## SrMnCoP2 (strontium manganese cobalt phosphide) in I-4m2, No. 119
RPA@r2SCAN results
remark: doubtful: it includes the strain energy of another functional's geometry
formation energy: -0.80 eV/atom